First-principles data

r²SCAN run on Cs1 Nd1 O2(11-20) surface (space group P6_3/mmc), outermost layer Cs1 Nd1 O2, subsurface Cs1 Nd1 O2 finished: filled surface-state level above E_v = 0.29 eV, mean of the two principal surface stresses (tension positive) = 0.0 N/m
r2SCAN+rVV10 run on anti-Ruddlesden-Popper Sr4P2O(001) surface, outermost layer Sr, subsurface P finished: filled surface-state level above E_v = 0.30 eV, mean of the two principal surface stresses (tension positive) = 1.1 N/m
r²SCAN run on orthorhombic Al2Mo3O12(010) surface, outermost layer 4 O, subsurface Mo and 2 Mo finished: filled surface-state level above E_v = 2.17 eV, mean of the two principal surface stresses (tension positive) = 0.4 N/m
r²SCAN run on Mg1 O4 Zn1 Zr1(110) surface (space group Imma), outermost layer half a plane of Zn, subsurface MgZrO4 finished: filled surface-state level above E_v = 0.29 eV, mean of the two principal surface stresses (tension positive) = -0.5 N/m
r2SCAN+U run on O4 Ti1 V1(001) surface (space group C2/m), outermost layer O, subsurface VO finished: filled surface-state level above E_v = 0.46 eV, mean of the two principal surface stresses (tension positive) = 0.9 N/m
r2SCAN+U run on Ca2 Cl1 Fe1 O3(102) surface (space group P4/nmm), outermost layer half a plane of Cl, subsurface O, Fe, Ca, O, O, Cl, Ca, Ca, half a plane of Cl and O finished: filled surface-state level above E_v = 0.22 eV, unoccupied surface-state position below the conduction band edge = 0.13 eV, mean of the two principal surface stresses (tension positive) = 1.0 N/m
r²SCAN run on S3 Sc1 Y1(121) surface (space group Pnma), outermost layer S, subsurface 2 S finished: filled surface-state level above E_v = 0.16 eV, mean of the two principal surface stresses (tension positive) = 1.3 N/m
r2SCAN+rVV10 run on As1 K3 S4(011) surface (space group Pnma), outermost layer half a plane of S, subsurface S finished: filled surface-state level above E_v = 0.26 eV, mean of the two principal surface stresses (tension positive) = 0.3 N/m
r²SCAN run on As2 Ca1 O8 Zr1(112) surface (space group I-4m2), outermost layer 2 O, subsurface O finished: filled surface-state level above E_v = 0.90 eV, unoccupied surface-state position below the conduction band edge = 0.32 eV, mean of the two principal surface stresses (tension positive) = -0.8 N/m
r²SCAN run on Ga1 In1 O7 Zn4(10-10) surface (space group P6_3/mmc), outermost layer Zn2GaO4, subsurface Zn4In2O6 finished: filled surface-state level above E_v = 0.62 eV, mean of the two principal surface stresses (tension positive) = 0.2 N/m
r²SCAN run on fluor-topaz (Al2SiO4F2), (100)-oriented surface, outermost layer half a plane of O2F4, subsurface 2 Al finished: filled surface-state level above E_v = 1.47 eV, unoccupied surface-state position below the conduction band edge = 0.46 eV, mean of the two principal surface stresses (tension positive) = 0.2 N/m
r²SCAN run on F7 Rb3 Ti1(110) surface (space group P4/mbm), outermost layer half a plane of Rb2F2, subsurface Rb finished: filled surface-state level above E_v = 0.18 eV, unoccupied surface-state position below the conduction band edge = 0.17 eV, mean of the two principal surface stresses (tension positive) = 0.0 N/m
r²SCAN run on Al1 O4 V1(010) surface (space group C2/m), outermost layer Al1 O4 V1, subsurface Al1 O4 V1 finished: filled surface-state level above E_v = 0.46 eV, unoccupied surface-state position below the conduction band edge = 0.18 eV, mean of the two principal surface stresses (tension positive) = 2.8 N/m
r2SCAN+U run on La4 Li1 Ni1 O8(131) surface (space group Cmmm), outermost layer half a plane of O, subsurface 2 La finished: filled surface-state level above E_v = 0.20 eV, unoccupied surface-state position below the conduction band edge = 0.50 eV, mean of the two principal surface stresses (tension positive) = 0.5 N/m
r2SCAN+rVV10 run on tellurite (TeO2), (100)-oriented surface, outermost layer Te, subsurface O finished: filled surface-state level above E_v = 0.15 eV, mean of the two principal surface stresses (tension positive) = -0.4 N/m
r²SCAN run on F3 La1(10-10) surface (space group P6_3/mmc), outermost layer half a plane of F, subsurface LaF2 finished: filled surface-state level above E_v = 0.12 eV, unoccupied surface-state position below the conduction band edge = 0.39 eV, mean of the two principal surface stresses (tension positive) = 2.3 N/m